compound	symmetry	case	functional	remark	calculated band gap [eV]	observed
Al4Ir3Rh(100) surface	I4/mmm	8.4 Å thick	hybrid DFT (HSE06)	-	0.0	-
Ru2RhAl3	P-3m1	(10-10) surface, 10.9 Å film	HSE12s	-	0.0	-
MoO3Y(100) surface	Pnma	11.8 Å thick	DFT (r2SCAN)	not the ground state	0.4	-
GaOZr3(100) surface	Cmcm	6.9 Å thick	HISS	-	0.0	-
GeNiZr(100) surface	Pnma	13.0 Å thick	hybrid DFT (HSE06)	-	0.0	-
Sc2Te3	R-3c	(0001) surface, 6.6 Å film	hybrid DFT (HSE06)	-	1.4	-
TaTiSi	P4/mbm	-	DFT (LDA)	-	0.0	-
RhPd2Cu5	I4/mmm	(100) surface, 7.6 Å film	DFT-PBEsol	-	0.0	-
Cd3Zn2S5	Imm2	(100) surface, 5.9 Å film	DFT (r2SCAN)	-	2.4	-
Cu3MgNi2(0001) surface	R-3m	6.3 Å thick	hybrid DFT (HSE06)	-	0.0	-
AlAu(0001) surface	P63/mcm	4.8 Å thick	hybrid DFT (HSE06)	-	0.0	bulk AlAu (monoclinic B31, P21/m): band gap 0 eV (metallic, no gap)
ordered W0.75Mo0.25C(100) surface	Imm2	4.3 Å thick	DFT-PBEsol	-	0.0	-
Cl2F4Rb2W(010) surface	C2/m	6.2 Å thick	hybrid DFT (HSE06)	-	1.5	-
Au4HfSc(110) surface	P4/mmm	9.9 Å thick	hybrid DFT (HSE06)	-	0.0	-
LaAu2GaSn	P4/nmm	(100) surface, 9.1 Å film	HISS+SOC	-	0.0	-
GeO2(010) surface	Cc	4.5 Å thick	hybrid DFT (HSE06)	-	5.5	bulk GeO2 (rutile, P42/mnm): band gap 4.68 eV